crystal & space group & case & functional & strain normal to the (001) plane [%] \\
\hline
Al$_{3}$As$_{2}$Sb & I-4m2 & -2% (001) biaxial strain & PBE & 1.869 \\
Ti$_{2}$NbN$_{3}$ & I4/mmm & +1.2% (001) biaxial strain & PBEsol & -0.464 \\
AlPO4 & I-4 & -1% biaxial strain in the (001) plane & r2SCAN & 0.456 \\
Pt$_{2}$Ru$_{3}$ & I4/mmm & +1.6% (001) biaxial strain & PBE & -1.524 \\
FePtNi$_{3}$ & I4mm & +2% (001) biaxial strain & PBE & -2.713 \\
WCu & P4/mmm & -1% (001) biaxial strain & PBEsol & 1.454 \\
RbSr3AsSe2 & P4/mmm & -1% biaxial strain in the (001) plane & r2SCAN & 0.198 \\
In$_{2}$GaSb$_{3}$ & I-4m2 & +3% (001) biaxial strain & PBE & -3.034 \\
HfO2 & P42/nmc & +0.75% biaxial strain in the (001) plane & LDA & -0.309 \\
ordered ReW$_{0.5}$Mo$_{0.5}$O$_{6}$ & P4mm & +1.6% (001) biaxial strain & PBEsol & -0.843 \\
chalcopyrite MgSiN$_{2}$ & - & +0.75% (001) biaxial strain & PBE & -1.144 \\
C16 Zr2Ni & I4/mcm & -1.6% biaxial strain in the (001) plane & PBE & 1.933 \\
Ti4H5 & P-42m & -1.5% biaxial strain in the (001) plane & PBE & 1.798 \\
Cu$_{2}$NF & P-4m2 & -2.4% (001) biaxial strain & PBE & 1.771 \\
BaSrCa2Ti4O12 & I4/mmm & +2% biaxial strain in the (001) plane & PBE & -1.169 \\
Cd$_{2}$ZnSe$_{3}$ & I-4m2 & +1% (001) biaxial strain & r2SCAN & -1.323 \\
MnFe$_{3}$Ni$_{12}$ & P4/mmm & -0.8% (001) biaxial strain & PBEsol & 0.877 \\
beta-SrSi$_{2}$ & - & +1.5% (001) biaxial strain & PBEsol & -0.540 \\
Ru$_{2}$PtNi & P4mm & -1.2% (001) biaxial strain & PBE & 1.254 \\
SmCo2Ge2 & I4/mmm & -0.8% biaxial strain in the (001) plane & PBEsol & 0.847 \\
CaNi2O4 & I41/a & +1.2% biaxial strain in the (001) plane & PBEsol & -0.647 \\
EuGa$_{4}$ & I4/mmm & +1.5% (001) biaxial strain & PBE & -1.246 \\
ordered CdS$_{0.5}$Se$_{0.5}$ & P-4m2 & +1.5% (001) biaxial strain & PBEsol & -2.242 \\
ordered In$_{0.5}$Ga$_{0.5}$Te & I4/mcm & +3.6% (001) biaxial strain & PBEsol & -1.801 \\